DFT results

Within r2SCAN, V impurity at the coincidence interface of (111)-oriented Cu and (0001)-oriented Ru (one solute atom per 0.72 nm², matched at 13:12 surface cells, rotated by 16.1°, Ru strained by -2.7% and -2.7%) (remark: not checked against measurements; an idealized interface, with no sites tried inside the Ru; the conductor would break within itself first) is found to have a free-surface segregation energy E_seg (substitutional site in bulk Cu → Ru fracture surface, negative if bound) of -0.56 eV.